Calculated properties

Pca2_1 HfO2 (011) slab in vacuum (8 cation layers), polar axis ∥ c, H2O adsorbed on both sides (4 per side per 37 Å² cell), the positive side losing 1 H⁺ per cell to the negative side
functional: r2SCAN+rVV10
remark: not checked against measurements
eff. coordination no., cation layer 1 from the positive-polarization side: 6.4
eff. coordination no., cation layer 2 from the positive-polarization side: 6.9
eff. coordination no., cation layer 3 from the positive-polarization side: 6.8
eff. coordination no., cation layer 4 from the positive-polarization side: 6.8
eff. coordination no., cation layer 5 from the positive-polarization side: 6.8
eff. coordination no., cation layer 6 from the positive-polarization side: 6.8